First-principles data

* SiO2 on Si(001) under 1.5% biaxial compression, O atom (bonded to 1 Si at 1.53 Å; 0.0 Å from the defect's centre; 5.4 Å into the amorphous SiO2 from the interface) at an O dangling bond (backed by one Si) (charge -1; 5.4 Å into the amorphous SiO2 from the interface) in a stack: r²SCAN ΔSCF on HSE06 geometries (remark: atoms' shifts narrowly missed their lab check; one small model of the interface) ΔE_B(O 1s) relative to the same atom in the defect-free system -5.27 eV